First-principles data

Pm-3n Cr3Si(110) on Fd-3m SrPd2(110)
functional: r²SCAN+rVV10
work of separation: 3.46 J/m^2
minimum atom–atom distance between film and substrate: 2.50 Å
contact potential difference Φ(Cr3Si) − Φ(SrPd2): 0.38 eV

silica(110) [I-42d]/tetragonal zirconia(001) interface
functional: r²SCAN+rVV10
work of separation: 2.95 J/m^2
minimum atom–atom distance between film and substrate: 1.64 Å
interfacial dipole shift: 1.49 eV

orthorhombic platinum digermanide (010)/tetragonal BST50(110) [perovskite (100)] interface
functional: r²SCAN+rVV10
remark: this method failed a lab check: work of separation
work of separation: 1.12 J/m^2

tetragonal AlInP2(100) [zincblende (110)]/pyrite-type ruthenium diselenide (100) interface
functional: r²SCAN+rVV10
work of separation: 1.26 J/m^2
minimum atom–atom distance between film and substrate: 2.42 Å
interfacial dipole shift: 0.26 eV

Ta(110) on CoO-ended PtCoO2(01−11) (delafossite structure)
functional: r²SCAN+rVV10
remark: this method failed its lab check
work of separation: 4.19 J/m^2
Wad (capped at 2γ_metal): 4.19 J/m^2
angle of contact: 62 degrees

rhombohedral nickel carbide (10-14)/cubic aluminum arsenide (110) interface
functional: r²SCAN+rVV10
remark: this method failed a lab check: work of separation
work of separation: 2.82 J/m^2

bcc potassium(110)/perovskite lanthanum lutetium oxide (001) interface
functional: r²SCAN+rVV10
remark: this method failed a lab check: work of separation
work of separation: 0.40 J/m^2

tetragonal Sr4As2O(001)/tetragonal zinc germanium arsenide (100) interface
functional: r²SCAN+rVV10
work of separation: 1.09 J/m^2
minimum atom–atom distance between film and substrate: 2.36 Å
interfacial dipole shift: -1.15 eV

gold(111) bonded to barium tungstate (101)
functional: r²SCAN+rVV10
remark: this method failed a lab check: a work of adhesion's change between two substrates
work of separation: 0.46 J/m^2
Wad (capped at 2γ_metal): 0.46 J/m^2
angle of contact: 129 degrees

cubic NbRuSb(100)/tetragonal barium titanate (100) interface
functional: r²SCAN+rVV10
work of separation: 1.56 J/m^2
minimum atom–atom distance between film and substrate: 1.94 Å
interfacial dipole shift: -0.09 eV

hexagonal hafnium(10-11)/zircon-type zirconium silicate (100) interface
functional: r²SCAN+rVV10
remark: this method failed a lab check: work of separation
work of separation: 1.92 J/m^2

bismuth(0001) bonded to B-terminated titanium diboride (0001)
functional: r²SCAN+rVV10
work of separation: 1.34 J/m^2
Wad (capped at 2γ_metal): 0.62 J/m^2
angle of contact: 0 degrees
vertical distance across the interface: 2.33 Å

cubic MgAg(110)/monoclinic vanadium pentoxide (001) interface
functional: r²SCAN+rVV10
remark: this method failed a lab check: work of separation
work of separation: 2.05 J/m^2

P63/mmc Co(10-10) on Cmcm BaPd(111)
functional: r²SCAN+rVV10
work of separation: 2.23 J/m^2
minimum atom–atom distance between film and substrate: 2.52 Å
contact potential difference Φ(Co) − Φ(BaPd): 2.13 eV

fluorite-type nickel disilicide (111)/tetragonal Ca4As2O(001) interface
functional: r²SCAN+rVV10
remark: this method failed a lab check: work of separation
work of separation: 1.01 J/m^2

Pm-3m ScRh3(110) on F-43m ScAuSn(110)
functional: r²SCAN+rVV10
remark: this method failed a lab check: work of separation
work of separation: 3.81 J/m^2

platinum(001) bonded to PtCoO2(11−20)
functional: r²SCAN+rVV10
work of separation: 2.59 J/m^2
Wad (capped at 2γ_metal): 2.59 J/m^2
angle of contact: 88 degrees
vertical distance across the interface: 2.03 Å

tetragonal copper indium sulfide (110)/cubic silicon(110) interface
functional: r²SCAN+rVV10
work of separation: 2.20 J/m^2
d_min across the interface: 2.23 Å
potential step due to the interface dipole: -0.23 eV

Pnma GeS(100) on Pbcn AlTaO4(001)
functional: r²SCAN+rVV10
work of separation: 0.34 J/m^2
minimum atom–atom distance between film and substrate: 2.92 Å
interfacial dipole shift: 0.06 eV

CaCu5-type ThIr5(0001)/hexagonal nickel antimonide (0001) interface
functional: r²SCAN+rVV10
work of separation: 3.96 J/m^2
minimum atom–atom distance between film and substrate: 2.30 Å
contact potential difference Φ(ThIr5) − Φ(NiSb): 0.97 eV

Cmcm ZrSi(111) on Fm-3m ZrO2(111)
functional: r²SCAN+rVV10
remark: this method failed a lab check: work of separation
work of separation: 1.18 J/m^2

tantalum(110) bonded to titanium monoboride (101)
functional: r²SCAN+rVV10
work of separation: 5.62 J/m^2
Wad (capped at 2γ_metal): 5.62 J/m^2
angle of contact: 15 degrees
vertical distance across the interface: 1.63 Å

fluorite calcium fluoride (110)/rhombohedral praseodymium aluminate (10-14) interface
functional: r²SCAN+rVV10
work of separation: 1.06 J/m^2
minimum atom–atom distance between film and substrate: 2.25 Å
interfacial dipole shift: -1.90 eV

Pnma Cr3C2(100) on P63/m Si3N4(10-10)
functional: r²SCAN+rVV10
remark: this method failed a lab check: work of separation
work of separation: 3.26 J/m^2